r²SCAN run on Pb3F4Br2 (P-3m1) (remark: doubtful: two programs disagree under PBEsol) finished: directionally averaged hole effective mass (harmonic mean) = 4.018 m0, ν_H = 0.309
MS1 run on AgCu3Al3 (I4mm) (remark: doubtful: it includes the strain energy of another functional's geometry) finished: E_f = -0.18 eV atom⁻¹
LDA run on SrAg2IrF8 (P2/m), at the lattice parameters of BaAg2IrF8 (remark: doubtful: the smearing may have much effect on the result) finished: net spin moment = 0.02 Bohr magnetons per atom
PBEsol run on MnFeRhGe (F-43m), biaxially strained by -1.6% in the (111) plane finished: V/N = 12.1 A^3/atom
PBEsol run on Mo4Au3O12 (Im-3) finished: V/N = 11.7 A^3/atom
LAK run on Mg6Te5Se (C2/m), under uniaxial strain of -2.4% in the [010] direction finished: electron effective mass = 0.24 m0
LDA run on Mn6CoAl (P4/mmm) (remark: doubtful) finished: V/N = 10.5 A^3/atom
PBEsol run on spinel GeFe2O4, biaxially strained by -3% in the (111) plane finished: net spin moment = 1.14 Bohr magnetons per atom
optB86b-vdW run on Ta3Nb2W3 (Immm) (remark: doubtful: it includes the strain energy of another functional's geometry) finished: E_f = -0.08 eV atom⁻¹
r²SCAN run on ScHf2Ru9 (R-3m) finished: ρ = 11.30 g/cc, mean nearest-neighbour distance = 2.609 Å, cell length a = 5.071 Å, unit-cell edge length c = 25.96 Å, avg. 1NN shell distance (Ru site) = 2.590 Å
PBEsol+SOC run on Mn2NiIn3 (P4/mmm) finished: density of states within about 0.2 eV of the Fermi energy = 0.654 states/eV per atom, maximum local spin moment = 3.028 Bohr magnetons, maximum absolute site-resolved orbital moment m_orb = 0.021 Bohr magnetons
r²SCAN run on ordered YTe0.5S0.5 (P6_3/mmc) finished: c33 = 137.9 GPa, c44 = 67.54 GPa, ν_H = 0.259, polycrystalline longitudinal elastic wave velocity v_l = 5.013 km/s, polycrystalline shear wave velocity = 2.859 km/s, Debye temperature from elastic wave velocities = 323.9 K
HSEsol run on Pb3SnS4 (C2/c) finished: computed electronic band gap = 0.44 eV
HSE06 run on B2AsSb (Aem2) finished: computed direct gap E_g,dir = 1.512 eV
PBEsol run on Cd6SSe2Te3 (Pmm2) finished: bulk modulus B_0 = 47 GPa
PBEsol run on Co2PdPtNi5 (P-1), P-1 order with 0% unlike pairs (remark: doubtful: it relaxed to a cell whose proportions differ from the given one's by over 8%) finished: V/N = 11.5 A^3/atom
PET-OMat-S (machine-learned potential) run on In4GaAsSb4 (Imm2), biaxially strained by +1.6% in the (001) plane finished: elastic strain energy = 2.881 meV/atom, mean in-plane stress (negative in compression) = 0.848 GPa
HSE06+D3 run on CH6BF4N3 (R3m) finished: electron effective mass = 2.11 m0
HSE06 run on Tl2Te (P-3m1), biaxially strained by +4.5% in the (0001) plane finished: unit-cell edge length c = 5.248 Å, ρ = 7.744 g/cc, mean nearest-neighbour distance = 3.301 Å, min. Tl–1NN distance = 3.301 Å, longest Tl–X distance (X = first-shell neighbor) = 3.589 Å, ε_zz (z normal to the (0001) plane) = -6.843 %
r²SCAN run on Np2Rh2Zn (P4/mbm) finished: E_f = -0.51 eV atom⁻¹
PBEsol run on Ta2Co2AlAs (Ama2) finished: directionally averaged hole effective mass (harmonic mean) = 0.504 m0, ΔE relative to the I-42d configuration = 7.474 meV/atom
r²SCAN+D3(BJ)-ATM run on C6F4Cl2 (P2_1/c) finished: ε_s = 2.6
r²SCAN run on Cd3Zn2Se4Te (Imm2) finished: polycrystalline shear wave velocity = 1.866 km/s, Debye temperature from elastic wave velocities = 207.1 K
PET-MAD-S 1.6 (machine-learned potential) run on Mg4Au3Sb (I4/mmm) (remark: doubtful: it relaxed to a cell whose proportions differ from the given one's by over 8%) finished: c44 = 25.70 GPa, ν_H = 0.405, polycrystalline longitudinal elastic wave velocity v_l = 3.084 km/s, polycrystalline shear wave velocity = 1.230 km/s, Debye temperature from elastic wave velocities = 155.4 K